formula & space group & system & theory & remark & result \\
\hline
MgZrNi & P-62m & - & DFT-r2SCAN & - & frequency of the lowest Γ-point optical mode (negative values denote imaginary frequencies) 93.16 cm-1 \\
Sr2MgTe3 & P-3m1 & - & PET-OMAD-S (machine-learned potential) & - & frequency of the lowest Γ-point optical mode (negative values denote imaginary frequencies) 63.04 cm-1 \\
Ni8Cd & I4/mmm & - & MACE-MPA-0 (machine-learned potential) & - & frequency of the lowest Γ-point optical mode (negative values denote imaginary frequencies) 118.8 cm-1 \\
cubic SnCuAg2 & Fm-3m & - & DFT-PBEsol & - & frequency of the lowest Γ-point optical mode (negative values denote imaginary frequencies) 97.61 cm-1 \\
tetragonal GaNi2Co & P4/mmm & -2% biaxial strain in the (001) plane & DFT-r2SCAN & - & frequency of the lowest Γ-point optical mode (negative values denote imaginary frequencies) 166.9 cm-1 \\
monoclinic Sc2GeO5 & C2/c & +2% uniaxial strain along [010], other dimensions held & DFT-PBEsol & - & frequency of the lowest Γ-point optical mode (negative values denote imaginary frequencies) 94.60 cm-1; average high-frequency dielectric constant 3.996; static refractive index n(0) averaged over directions 1.999 \\
tetragonal Pb3Au4La & P4/mmm & - & PET-OMAD-S (machine-learned potential) & - & frequency of the lowest Γ-point optical mode (negative values denote imaginary frequencies) -34.67 cm-1 \\
orthorhombic NiV & Amm2 & - & DFT-PBEsol & - & frequency of the lowest Γ-point optical mode (negative values denote imaginary frequencies) 50.88 cm-1 \\
orthorhombic NiPdCo4 & Amm2 & - & MACE-MPA-0 (machine-learned potential) & - & frequency of the lowest Γ-point optical mode (negative values denote imaginary frequencies) 96.12 cm-1 \\
cubic Cu3V & Pm-3m & - & MACE-MPA-0 (machine-learned potential) & - & frequency of the lowest Γ-point optical mode (negative values denote imaginary frequencies) 137.3 cm-1 \\
monoclinic MoHfZr4N6 & C2/m & - & DFT-PBEsol & - & frequency of the lowest Γ-point optical mode (negative values denote imaginary frequencies) 90.18 cm-1 \\
tetragonal Ag3Ir4 & I4/mmm & - & SevenNet-l3i5 (machine-learned potential) & - & frequency of the lowest Γ-point optical mode (negative values denote imaginary frequencies) 29.59 cm-1 \\
orthorhombic SnNa2I4 & Cmmm & - & DFT-PBEsol & - & frequency of the lowest Γ-point optical mode (negative values denote imaginary frequencies) 31.59 cm-1 \\
rhombohedral C4F6 & R-3m & - & PBEsol+D3(BJ) & - & frequency of the lowest Γ-point optical mode (negative values denote imaginary frequencies) 14.92 cm-1 \\
tetragonal CuSr5 & P4/mmm & - & DFT-PBEsol & - & frequency of the lowest Γ-point optical mode (negative values denote imaginary frequencies) 36.29 cm-1 \\
hexagonal Bi2HgHf6 & P-62m & - & SevenNet-l3i5 (machine-learned potential) & doubtful: it relaxed to a cell whose proportions differ from the given one's by over 8% & frequency of the lowest Γ-point optical mode (negative values denote imaginary frequencies) 48.04 cm-1 \\
tetragonal Al8Ga4AuPtLa2 & I4/mmm & - & PET-OMat-S (machine-learned potential) & - & frequency of the lowest Γ-point optical mode (negative values denote imaginary frequencies) 46.68 cm-1 \\
orthorhombic Al3Si5N9O & Pbcm & - & SevenNet-0 (machine-learned potential) & - & frequency of the lowest Γ-point optical mode (negative values denote imaginary frequencies) -273.2 cm-1 \\
orthorhombic AlCuSTe & I2_12_12_1 & - & PET-OMat-S (machine-learned potential) & - & frequency of the lowest Γ-point optical mode (negative values denote imaginary frequencies) 51.70 cm-1 \\
orthorhombic CuAgRuCo & Pmm2 & - & SevenNet-0 (machine-learned potential) & - & frequency of the lowest Γ-point optical mode (negative values denote imaginary frequencies) 60.65 cm-1 \\
Hf3AuN & Pm-3m & - & PET-OMat-S (machine-learned potential) & - & frequency of the lowest Γ-point optical mode (negative values denote imaginary frequencies) 77.42 cm-1 \\
monoclinic Sn2GeS3 & C2/c & - & SevenNet-0 (machine-learned potential) & - & frequency of the lowest Γ-point optical mode (negative values denote imaginary frequencies) -110.3 cm-1 \\
WS2 & - & sheet, +1% biaxial strain in its plane & DFT-PBEsol & - & frequency of the lowest Γ-point optical mode (negative values denote imaginary frequencies) 292.5 cm-1 \\
cubic InRu2Pa & Fm-3m & +1.6% biaxial strain in the (001) plane & PET-MAD-S 1.6 (machine-learned potential) & - & frequency of the lowest Γ-point optical mode (negative values denote imaginary frequencies) 94.90 cm-1 \\